DFT results

With TM, we obtain for an Au dopant on a Co site in tetragonal TaCoCuAl (P4mm, tetragonal) (1/8 substitution) a near-Fermi-level density of states (DOS, window half-width ≈ 0.4 eV) of 0.641 states/eV per atom.
With DFT-r2SCAN, we obtain for a Mo dopant on a Ti site (site 1 of 5) in tetragonal Ti5Ga11 (P4mm, tetragonal) (doped with 20% molybdenum) a near-Fermi-level density of states (DOS, window half-width ≈ 0.4 eV) of 0.408 states/eV per atom, a DOS spin polarization near EF of 6.64 %, a net μ_spin per cell of 0.887 μB and a largest local magnetic moment (spin contribution) of 0.901 μB.
With DFT (LDA), we obtain for NaFeH3 (P63/mmc) a near-Fermi-level density of states (DOS, window half-width ≈ 0.4 eV) of 0.417 states/eV per atom, a DOS spin polarization near EF of -56.73 % and a largest local magnetic moment (spin contribution) of 1.725 μB.
With DFT-HSE06, we obtain for a neutral Zr vacancy (site 5 of 5) in triclinic Zr4CN3 (P-1, triclinic) (cell size N_atoms = 32) a near-Fermi-level density of states (DOS, window half-width ≈ 0.4 eV) of 0.203 states/eV per atom.
With DFT-r2SCAN, we obtain for tetragonal Fe3S (I-4, tetragonal) a near-Fermi-level density of states (DOS, window half-width ≈ 0.4 eV) of 0.703 states/eV per atom, a DOS spin polarization near EF of -38.62 % and a largest local magnetic moment (spin contribution) of 2.637 μB.
Calculations on Ta8HfVB12 (C2/m) with DFT-r2SCAN yield a near-Fermi-level density of states (DOS, window half-width ≈ 0.4 eV) of 0.248 states/eV per atom and an enthalpy of mixing ΔH_mix from the Cmmm end members Ta4VB6 and Ta4HfB6 of 7.340 meV per atom.
With DFT-r2SCAN, we obtain for a Cd dopant on an Al site (7-fold site) in orthorhombic SrZn2Al5 (Immm, orthorhombic) (1/20 substitution) a near-Fermi-level density of states (DOS, window half-width ≈ 0.4 eV) of 0.250 states/eV per atom.
Calculations on TaNb4 (I4/m) with DFT-PBEsol yield a near-Fermi-level density of states (DOS, window half-width ≈ 0.4 eV) of 1.380 states/eV per atom.
Calculations on neutral antisite W on the Mo sublattice (site 4 of 4) in triclinic TaW5Mo3 (P-1, triclinic) (cell size N_atoms = 36) with DFT-r2SCAN yield a near-Fermi-level density of states (DOS, window half-width ≈ 0.4 eV) of 0.411 states/eV per atom.
Calculations on Zr substituting for Sc in ScPt2Ag (I4/mmm) (1 in 8) with DFT-PBEsol yield a near-Fermi-level density of states (DOS, window half-width ≈ 0.4 eV) of 0.361 states/eV per atom.
With DFT-PBEsol, we obtain for neutral antisite Al on the Nb sublattice (14-fold site) in tetragonal Nb3Ru4Al (P4/mmm, tetragonal) (cell size N_atoms = 32) a near-Fermi-level density of states (DOS, window half-width ≈ 0.4 eV) of 0.733 states/eV per atom.
With DFT (LDA), we obtain for a Si dopant on a Ga site in a sheet of Mn2Ga2Se5 (doped with 25% silicon) (remark: not the ground state) a near-Fermi-level density of states (DOS, window half-width ≈ 0.4 eV) of 0.355 states/eV per atom, a DOS spin polarization near EF of -16.83 %, a net μ_spin per cell of 19.03 μB and a largest local magnetic moment (spin contribution) of 4.136 μB.
Calculations on orthorhombic Hf3Nb6Al5Hg (Amm2, orthorhombic) (middle impurity pair) with r²SCAN+SOC yield a near-Fermi-level density of states (DOS, window half-width ≈ 0.4 eV) of 0.670 states/eV per atom.
With DFT-PBEsol, we obtain for orthorhombic MoP2 (Cmc21, orthorhombic) a near-Fermi-level density of states (DOS, window half-width ≈ 0.4 eV) of 0.172 states/eV per atom.
Calculations on a Ni dopant on a Li site in cubic Li2MgIn (Fm-3m, cubic) (1/16 substitution) with DFT-PBEsol yield a near-Fermi-level density of states (DOS, window half-width ≈ 0.4 eV) of 0.311 states/eV per atom.
Calculations on tetragonal FeIr4Al3 (P4/mmm, tetragonal) with r²SCAN+rVV10 yield a near-Fermi-level density of states (DOS, window half-width ≈ 0.4 eV) of 0.472 states/eV per atom, a DOS spin polarization near EF of -42.86 % and a largest local magnetic moment (spin contribution) of 3.440 μB.